{"formula": "C₇H₈O₂S", "sg": "P2₁/c, no. 14", "xc": "r2SCAN+rVV10", "density of states effective mass for electrons [mₑ]": 6.5, "conduction band effective density of states N_c at 300 K [cm^-3]": 4.2e+20, "E_CB2 − E_CB1 [eV]": 0.00, "m_h [mₑ]": 10, "hole DOS mass m_dh [mₑ]": 12, "effective valence band density of states (300 K) [cm^-3]": 1.1e+21}